{"compound": "wurtzite AlN", "space_group": "P63mc", "system": "N vacancy defect complexed with Y substituting for Al, charge -1, spin 1, about Cs symmetry, nucleus: Al with 4 N at 1.86 to 1.90 Å, 5.32 Å from the atom with the most spin, mean of 2 alike", "method": "HSE06", "remark": "the ground state is unsure; the isotropic part lacks core polarization", "a_iso(²⁷Al) [MHz]": 15.3, "axial part b of the aluminum-27 hyperfine interaction (A∥ = A_iso + 2b) [MHz]": 1.02}